Simulation summary

BaCuSb (P6_3/mmc, #194), r2SCAN-optimized geometry / r2SCAN (remark: without dispersion, so weakly bound layers or chains may lie too far apart; its Fermi surface is small, so slight doping could change this greatly; it has a gap, or nearly one, in some functional, so may be no metal) / v_F (Fermi-surface average) 3.41 ×10⁵ m/s
LuRu (Pm-3m), r2SCAN structure / r²SCAN + spin-orbit coupling / v_F (Fermi-surface average) 7.51 ×10⁵ m/s
Y3Ge4 (Cmcm, #63), crystal structure from r²SCAN, cell edges a, b, c in order of increasing length / HSE06 / v_F (Fermi-surface average) 6.33 ×10⁵ m/s
Zr6CuBi2 (P-62m, #189), r2SCAN-optimized geometry / LAK / v_F (Fermi-surface average) 3.20 ×10⁵ m/s
La2Al3Ge4 (Cmce, #64), relaxed using the r2SCAN functional, a the shortest axis and b the longest / HSE06 / v_F (Fermi-surface average) 7.25 ×10⁵ m/s
YIrGe (Pnma, #62), at the r2SCAN equilibrium geometry, lattice constants ordered b < a < c / r²SCAN + spin-orbit coupling / v_F (Fermi-surface average) 4.03 ×10⁵ m/s
LaCu4P3 (P4/nmm, #129), r2SCAN-optimized geometry / r²SCAN + spin-orbit coupling / v_F (Fermi-surface average) 6.00 ×10⁵ m/s
Sc2Rh5GaB2 (P4/mbm, #127), r2SCAN-optimized geometry / r²SCAN + spin-orbit coupling / v_F (Fermi-surface average) 3.85 ×10⁵ m/s
Rb3Au7 (Cmmm, #65), relaxed using the r2SCAN functional, a the shortest axis and b the longest / r²SCAN + spin-orbit coupling / v_F (Fermi-surface average) 7.51 ×10⁵ m/s
Y2Ni12As7 (P-6), r2SCAN structure / HSE06 / v_F (Fermi-surface average) 3.79 ×10⁵ m/s
α-zirconium diantimonide, at the r2SCAN equilibrium geometry, lattice constants ordered c < a < b / r2SCAN / v_F (Fermi-surface average) 4.17 ×10⁵ m/s
YAlGe (Cmcm, #63), relaxed using the r2SCAN functional, a the shortest axis and b the longest / r²SCAN + spin-orbit coupling / v_F (Fermi-surface average) 7.50 ×10⁵ m/s
HfMoP (P-62m, #189), r2SCAN-optimized geometry / r2SCAN / v_F (Fermi-surface average) 3.73 ×10⁵ m/s
Rb2Au3Tl (Pmma, #51), crystal structure from r²SCAN, cell edges a, b, c in order of increasing length / r2SCAN / v_F (Fermi-surface average) 6.82 ×10⁵ m/s
HfPtAl (P-62m, #189), r2SCAN-optimized geometry / LAK / v_F (Fermi-surface average) 4.21 ×10⁵ m/s
C15 LaPt2 (Fd-3m, #227), r2SCAN-optimized geometry / LAK / v_F (Fermi-surface average) 5.14 ×10⁵ m/s
Ni3P (I-4), r2SCAN structure / r2SCAN / v_F (Fermi-surface average) 2.48 ×10⁵ m/s
YNiC2 (Amm2), r2SCAN structure, axes a < b < c / r²SCAN + spin-orbit coupling (remark: the lattice has imaginary phonons at 295 K in one or more functionals) / v_F (Fermi-surface average) 4.43 ×10⁵ m/s
Li2La2Si3 (Cmcm, #63), relaxed using the r2SCAN functional, a the shortest axis and b the longest / r2SCAN / v_F (Fermi-surface average) 4.24 ×10⁵ m/s
Lu5NiPb3 (P6_3/mcm, #193), r2SCAN-optimized geometry / PBEsol / v_F (Fermi-surface average) 3.30 ×10⁵ m/s
Mo2CoB2 (Immm), r2SCAN structure, axes a < b < c / r²SCAN + spin-orbit coupling / v_F (Fermi-surface average) 3.78 ×10⁵ m/s
Pt3Bi2Se2 (I2_13, #199), r2SCAN-optimized geometry / PBEsol / v_F (Fermi-surface average) 6.30 ×10⁵ m/s
YMgIn (P-62m, #189), r2SCAN-optimized geometry / HSE06 / v_F (Fermi-surface average) 5.68 ×10⁵ m/s
LuRhIn (Pnma, #62), at the r2SCAN equilibrium geometry, lattice constants ordered b < a < c / LAK / v_F (Fermi-surface average) 5.60 ×10⁵ m/s